Formula & Case & Functional & Remark & Result \\
\hline
BH$_2$OC(CH$_3$)(CHC(CH$_3$)(O))* → acac* + BH$_2$* on Ir(100) & acac: acetylacetonate & r²SCAN+rVV10//rev-vdW-DF2 & the same calculation in rev-vdW-DF2 missed its lab check; a bond is so stretched that an adsorbate may be little more than its pieces; a lower, chelated state may have been missed; the barrier may be far too high, as the path may not begin at the reactant's lowest pose; a reactant or product has no intact minimum; further bonds break past the saddle & activation barrier from the adsorbed reactant 1.40 eV \\
Pd_i in amorphous NbN & relaxed from the largest voids, mean over sites & r2SCAN & not checked against measurements; a learned potential made the glass; the glass settled further at some sites & solution energy (against bulk Pd) 0.53 eV \\